Crystal  Space group  System  Functional  Remark  Result  expt.
trigonal MgHgBeS<sub>3</sub>  P3m1  -  GW (G0W0 from PBE)  -  calculated smallest direct gap 2.135 eV  -
NbS<sub>3</sub>-I  -  applied [100]–[010] shear of +3%  MVS  -  calculated smallest direct gap 0.819 eV  unstrained NbS3 (type II, P21/m): band gap = 0.38 eV (Peierls gap 2Δ of the charge-density-wave state)
tetragonal V<sub>2</sub>CoIrSi<sub>2</sub>  P-4m2  uniaxial [110] strain of +2%  DFT-r2SCAN  -  calculated smallest direct gap 0.565 eV  -
Y2BiSbO6  R3  -  DFT-HSE06  doubtful  calculated smallest direct gap 4.649 eV  -
monoclinic In<sub>2</sub>Al<sub>6</sub>AsPSb<sub>6</sub>  Cm  biaxially strained by -3% in the (001) plane  revTPSS  doubtful: the gap is so narrow that the bands may be crossed or inverted  calculated smallest direct gap 0.123 eV  -
rhombohedral Ag<sub>6</sub>SbPS<sub>6</sub>  R3  -  HSE06@PBE  -  calculated smallest direct gap 2.402 eV  -
tetragonal MgHg<sub>2</sub>ZnTe<sub>4</sub>  P-4m2  ε = +1% along [001], all other strain components zero  DD-RSH-CAM  -  calculated smallest direct gap 1.262 eV  -
monoclinic Cd<sub>2</sub>HgZnS<sub>4</sub>  Pm  (001)-plane biaxial strain: +3%, cell clamped out of plane  DFT-r2SCAN  -  calculated smallest direct gap 1.025 eV  -
Pb3CdSe4  Amm2  at 4 GPa  LDA (VWN)  doubtful: the gap is so narrow that the bands may be crossed or inverted  calculated smallest direct gap 0.544 eV  -
tetragonal NaCu<sub>2</sub>VS<sub>4</sub>  P-42m  -  DFT-HSE06  -  calculated smallest direct gap 2.186 eV  -
orthorhombic PbZrO<sub>3</sub>  Amm2  applied [100]–[010] shear of +1.5%  DFT-HSE06  -  calculated smallest direct gap 3.998 eV; hole mass (harmonic mean over directions) 0.567 m_e; energy relative to the unstrained cell 0.766 meV/atom; shear stress 1.121 GPa  -
tetragonal Cd<sub>3</sub>Zn<sub>2</sub>S<sub>3</sub>Te<sub>2</sub>  I-4m2  -  DFT-HSE06  -  calculated smallest direct gap 1.560 eV  -
PbSrZr2O6  P4/mmm  at 6 GPa  PBEsol0  -  calculated smallest direct gap 5.119 eV  -
orthorhombic PbZn<sub>4</sub>S<sub>4</sub>Te  Imm2  -  M05  -  calculated smallest direct gap 2.113 eV  -
monoclinic Ag<sub>2</sub>HfSe<sub>3</sub>  C2/m  pressurized to 1 GPa  DFT-HSE06  -  calculated smallest direct gap 1.597 eV  -
tetragonal Ca<sub>3</sub>Sn<sub>2</sub>O<sub>7</sub>  I4/mmm  -  DFT-HSE06  -  calculated smallest direct gap 4.607 eV; hole mass (harmonic mean over directions) 1.186 m_e  -
21H-SiC  -  (0001)-plane biaxial strain: +3%, cell clamped out of plane  DD-RSH-CAM  -  calculated smallest direct gap 3.896 eV  unstrained SiC (3C, F-43m): smallest direct gap = 6.0 eV (298 K)
tetragonal K<sub>3</sub>AlF<sub>6</sub>  I4/m  -  r2SCAN0  -  calculated smallest direct gap 10.03 eV  -
monoclinic CdAl<sub>4</sub>SbAs<sub>3</sub>Se  Pm  (100)-plane biaxial strain: +2.25%, cell clamped out of plane  MS2  -  calculated smallest direct gap 1.225 eV  -
orthorhombic Cs<sub>3</sub>AsO<sub>4</sub>  Imm2  -  B1WC  -  calculated smallest direct gap 4.788 eV  -
LiCa2CuO4  P4/mmm  -  DFT-HSE06  -  calculated smallest direct gap 2.419 eV  -
tetragonal Ta<sub>2</sub>Pd<sub>2</sub>AlIn  P-4m2  -  MS1  -  calculated smallest direct gap 0.409 eV  -
trirutile Cr<sub>2</sub>TeO<sub>6</sub>  -  AFM, alternating (100) planes  DFT-r2SCAN  -  calculated smallest direct gap 1.136 eV  -
corundum-type In<sub>2</sub>O<sub>3</sub>  R-3c  applied [0001]–[1-100] shear of +1.5%  DFT-r2SCAN  -  calculated smallest direct gap 1.804 eV  unstrained In2O3 (Ia-3): band gap = 2.6 eV